First-principles data

Within PBEsol ΔSCF on r2SCAN+rVV10 geometries, a C atom (bonded to 3 H and N; one of 4 alike) of intact adsorbed SiH2(NMe2)2 on clean CoSi2(111) surface with Si–Co–Si trilayer termination (0.91 nm⁻² coverage) (remark: its lab check passed, but had no case like this; partly dissociated, with a bond stretched by over 18%) is found to have a core-level C 1s binding energy (from the Fermi level, calibrated to one measured line) of 285.26 eV.